Si₂Ta₃Zr (space group Pmc2₁, No. 26), under biaxial strain of +1.5% in the (001) plane; r2SCAN; density of electronic states g(E) within roughly 0.4 eV on either side of the Fermi level: 0.548 states/eV per atom
ordered Sn₀.₂₅Ge₀.₇₅Te (space group R3m, No. 160); optB88-vdW (remark: without LO-TO splitting); highest-frequency Γ mode without LO–TO splitting: 143 cm⁻¹
ordered WSe₁.₅Te₀.₅ (space group Pmm2, No. 25); PBE+D3(BJ); mean atomic volume: 21.0 A^3/atom
CFe₄ (space group Pm3̄m, No. 221), in the Fe₄N lattice; PBEsol; magnetic moment per atom: 1.47 μB per atom
CaCd₂O₄Zn (space group Pm, No. 6), +2.4% shear, axes [010] and [001]; LDA; energy relative to the unstrained structure: 0.446 meV atom⁻¹; τ_shear: 0.385 GPa
ordered In₀.₂₅Ga₀.₇₅Se₀.₇₅S₀.₂₅ (space group P3m1, No. 156); LDA+SOC; conduction-band effective mass: 0.10 m0
ordered In₀.₂₅Sc₀.₇₅N (space group Pm, No. 6), in the InGa₃N₄ lattice; PBEsol (remark: doubtful); orientationally averaged effective hole mass (harmonic average): 2.230 m0
W3TiSi8 (space group Immm); PBEsol; density of electronic states g(E) within roughly 0.4 eV on either side of the Fermi level: 0.260 states/eV per atom